Computed values

According to LAK on r2SCAN geometries, a Zn atom (bonded to 4 O at 1.96 to 2.04 Å) (the lower in coupling of 2 such) in amorphous gallium zinc oxide with an atomic Ga:Zn ratio of 1:5 (defect-free, melt-quenched sample 5) (remark: such values missed their lab check; a learned potential made the glass) has a quadrupole coupling C_Q of ⁶⁷Zn of 25.8 MHz.

According to r2SCAN with semicore states, a Zn atom (bonded to 4 O at 1.92 to 2.11 Å) in amorphous indium zinc oxide with an atomic In:Zn ratio of 1:5 (defect-free, melt-quenched sample 4) (remark: such values missed their lab check; a learned potential made the glass; the sign means little, as η is near 1) has a quadrupole coupling C_Q of ⁶⁷Zn of 21.4 MHz.

According to r2SCAN with semicore states, a Zn atom (bonded to 4 O at 1.92 to 2.22 Å) in amorphous gallium zinc oxide with an atomic Ga:Zn ratio of 1:2 (defect-free, melt-quenched sample 6) (remark: such values missed their lab check; a learned potential made the glass) has a quadrupole coupling C_Q of ⁶⁷Zn of 27.2 MHz.

At the r2SCAN level, a Zn atom (bonded to 4 O; 3.65 Å from the defect) at interstitial H (charge -1; as a hydroxyl; nearest metals Ga at 2.5 Å, Ga at 2.6 Å, Zn at 2.6 Å, Zn at 2.9 Å and Zn at 3.4 Å) in amorphous gallium zinc oxide with an atomic Ga:Zn ratio of 1:1 (remark: such values missed their lab check; a learned potential made the glass; metals trap two of the electrons; includes a lasting rearrangement of the glass) shows a quadrupole coupling C_Q of ⁶⁷Zn of -22.7 MHz and a field-gradient asymmetry η of 0.87.

According to r2SCAN, a Zn atom (neighbours O at 1.83, 1.83 and 2.00 Å; nearest metal Zn at 2.98 Å; 2.14 Å from the defect) at an O vacancy (charge +2; the missing O was bonded to 1 In and 3 Zn; nearest metals Zn at 2.1 Å, Zn at 2.3 Å, In at 2.6 Å, Zn at 2.9 Å and Zn at 2.9 Å) in amorphous indium zinc oxide with an atomic In:Zn ratio of 1:2 (remark: such values missed their lab check; a learned potential made the glass) has a quadrupole coupling C_Q of ⁶⁷Zn of 50.8 MHz and a field-gradient asymmetry η of 0.74.